| Formula | Case | Theory | Remark | Result |
|---|---|---|---|---|
| gaseous In(SiH3)3 | name: tris(silyl)indium | G0W0@ωB97X-D3(BJ)//ωB97X-D3(BJ) | not checked against measurements | binding energy of occupied level 2, counted from the highest, with levels of like energy grouped 12.4 eV; binding energy of occupied level 3, counted from the highest, with levels of like energy grouped 13.1 eV; binding energy of occupied level 4, counted from the highest, with levels of like energy grouped 17.5 eV; binding energy of occupied level 5, counted from the highest, with levels of like energy grouped 17.9 eV; binding energy of occupied level 6, counted from the highest, with levels of like energy grouped 24.4 eV |
| gaseous SnMe3(SMe) | name: (methanethiolato)trimethyltin | G0W0@ωB97X-D3(BJ)//ωB97X-D3(BJ) | not checked against measurements | binding energy of occupied level 2, counted from the highest, with levels of like energy grouped 9.8 eV; binding energy of occupied level 3, counted from the highest, with levels of like energy grouped 10.4 eV; binding energy of occupied level 4, counted from the highest, with levels of like energy grouped 12.3 eV; binding energy of occupied level 5, counted from the highest, with levels of like energy grouped 14.0 eV; binding energy of occupied level 6, counted from the highest, with levels of like energy grouped 14.3 eV; binding energy of occupied level 7, counted from the highest, with levels of like energy grouped 14.7 eV |
| gaseous InMe3 | name: trimethylindium (TMIn) | G0W0@ωB97X-D3(BJ)//ωB97X-D3(BJ) | not checked against measurements | binding energy of occupied level 2, counted from the highest, with levels of like energy grouped 12.9 eV; binding energy of occupied level 3, counted from the highest, with levels of like energy grouped 13.6 eV; binding energy of occupied level 4, counted from the highest, with levels of like energy grouped 21.4 eV; binding energy of occupied level 5, counted from the highest, with levels of like energy grouped 23.8 eV; binding energy of occupied level 6, counted from the highest, with levels of like energy grouped 23.8 eV |
| gaseous InCl2(SMe) | name: dichloro(methanethiolato)indium | G0W0@ωB97X-D3(BJ)//ωB97X-D3(BJ) | not checked against measurements | binding energy of occupied level 2, counted from the highest, with levels of like energy grouped 10.8 eV; binding energy of occupied level 3, counted from the highest, with levels of like energy grouped 11.7 eV; binding energy of occupied level 4, counted from the highest, with levels of like energy grouped 12.1 eV; binding energy of occupied level 5, counted from the highest, with levels of like energy grouped 12.6 eV; binding energy of occupied level 6, counted from the highest, with levels of like energy grouped 13.3 eV; binding energy of occupied level 7, counted from the highest, with levels of like energy grouped 14.7 eV |